PET-OMAD-S (machine-learned potential) gives Sc3In3YN7 (R3m) a cell volume per atom of 12 Å3/atom.
r2SCAN+D3(BJ)-ATM gives CsRbHfCl6 (cesium rubidium hafnium chloride) (F-43m) (remark: doubtful) a conduction-band effective mass of 1.78 mₑ.
PBEsol predicts that CoCuTi2 intermetallic (Imm2) (in the CoCuAl2 lattice) has a lowest optical-branch frequency at the BZ center (negative for an imaginary mode) of 166.6 cm^-1.
PBEsol gives Hg7SeTe6 (R3m) an elastic constant C44 of 12.10 GPa, a polycrystalline Poisson's ratio ν (Hill average) of 0.354, a polycrystalline longitudinal elastic wave velocity v_l of 2.784 km s⁻¹, a speed of sound (shear waves, polycrystal) of 1.324 km s⁻¹ and a Θ_D (elastic) of 137.3 K.
r2SCAN predicts that InGa2Zn (P4/mmm) (on the lattice of InGa2Sn) has an average DOS within approximately ±0.2 eV of the Fermi level of 0.454 states/eV per atom.
CHGNet 0.3.0+D3(BJ) (machine-learned potential) gives Sc3Al2N5 (scandium aluminum nitride) (R-3m) ((0001) biaxial strain, ε = +2%) a cell volume per atom of 10 Å3/atom.
LDA gives ZrTiAu8 intermetallic (P4/m) an average DOS within approximately ±0.4 eV of the Fermi level of 0.595 states/eV per atom.
r2SCAN predicts that TaAs2 (tantalum arsenide) (P6_422) has a compression modulus of 156 GPa.
PBEsol gives IrCoCuAl intermetallic (F-43m) (remark: without LO-TO splitting) an ω_max(Γ) of 332 cm^-1.
PBEsol+DMFT gives Nb6AlBi (Pm-3) a maximum long-time d-shell magnetic moment in the paramagnetic phase of 0.163 μ_B, a largest instantaneous d-shell magnetic moment of 1.741 μ_B and a quasiparticle mass enhancement of 1.125.
r2SCAN gives Ni3Ag2Bi intermetallic (P-6m2) (in the Ni3In2Bi lattice) a mean nearest-neighbor separation of 2.620 angstrom and an Ag-site bond length averaged over the 6 nearest neighbours of 2.649 angstrom.
PBEsol gives LaYTl2TeS3 (Pm) a static dielectric constant κ of 21.